DFT results

Within MPB, on r2SCAN with the gap of HSE06, AgGaSi2As4 (I-4) is found to have a least pitch of two waveguides at 1550 nm of 881 nm.
The (101̄7) face of rhombohedral Fe₂MgO₆Pd (R3) was studied in r2SCAN+U (remark: may be polar), where its surface energy equals 1.40 J/m².
Within DFT (PBEsol), rhombohedral B₄NSc₂Ti (R3̄m) is found to have a net moment of 0.00 μB per atom.
Within r2SCAN0, fluorite-type F₂Sr is found to have an energy of formation of -4.32 eV per atom. Experimentally, it has a formation enthalpy of -1216.3 kJ/mol (298 K).
Within r2SCAN+U, trigonal Ba₃HgMn₂O₉Sr (P321) is found to have a largest atomic moment of 2.62 μB, a magnetisation of 0.00 T and a lead of parallel spins over the best other order of -10.4 meV per magnetic atom.
The (102̄) face of triclinic As₃Pd₂Pt₈Se₅ (P1) was studied in r2SCAN meta-GGA, where its surface energy equals 0.81 J/m².
monoclinic CuGaSeTe (Cc) was studied in r2SCAN+rVV10, where its bulk modulus equals 65 GPa.
The (130) surface of PdSn4 (Ccce) was studied in r2SCAN meta-GGA, where its work function equals 4.32 eV.
Within r2SCAN meta-GGA, cubic AlGeLaO₆Sr (F4̄3m) is found to have a shear modulus of 135 GPa and a Young's modulus of 331 GPa.
Within DFT (PBEsol), cubic AlCu₂NZr₃ (Fd3̄m) is found to have a shear modulus of 82 GPa and a Young's modulus of 211 GPa.
Within HSE06 hybrid DFT, BiMg2GaO6 (R3) is found to have a calculated band gap of 2.71 eV.
Lu2O2(O2) (Fmmm) was studied in r2SCAN meta-GGA, where its volume equals 16.0 Å³ per atom.
tetragonal ordered In₀.₈Ga₀.₂Pb (P4/m) was studied in r2SCAN meta-GGA, where its energy of formation equals 0.04 eV per atom.
Within r2SCAN+D4, hexagonal As₃Se₄Si₃W₂ (P6̄) is found to have a volume of 22.8 Å³ per atom.
rhombohedral InO₆Sc₃ (R3) was studied in r2SCAN meta-GGA, where its volume equals 11.9 Å³ per atom.
Within r2SCAN, for the best-conducting or the mean polarisation, Sc7O2N5 (R-3m) is found to have an energy of the lowest plasmon for the best-conducting or the mean polarisation of 1.98 eV.
Within r2SCAN meta-GGA, Sc3SiSe2 (C2/m) is found to have an energy of formation of -1.54 eV per atom.
Within r2SCAN meta-GGA, hexagonal Al₄Ca₃Ge₄Sr (P6̄m2) is found to have a shear modulus of 37 GPa and a Young's modulus of 89 GPa.
Within HSE06 hybrid DFT, tetragonal ordered Hg₀.₅Cd₀.₅Se (P4̄m2) is found to have a calculated least direct gap of 0.63 eV.
hexagonal C₃Ti₄Zn (P6₃/mmc) was studied in r2SCAN meta-GGA, where its net moment equals 0.00 μB per atom.
Within r2SCAN+rVV10, tetragonal AuIrMg₂Sb₂ (P4̄m2) is found to have an energy of formation of -0.48 eV per atom.
CoTiO3 (R3c) was studied in r2SCAN, an upper bound, where its depth of the polar well equals 105.5 meV per atom and its barrier to reversing the polarisation equals 105.5 meV per atom.
Within r2SCAN meta-GGA, LuPt2Ga2 (P-3m1) is found to have a calculated band gap of 0.00 eV.
Within r2SCAN meta-GGA, BaIr2P2 (P3221) (temperature: 300) is found to have a lattice thermal conductivity along c at 300 K by the Boltzmann equation in r2SCAN of 8.40 W/(m K).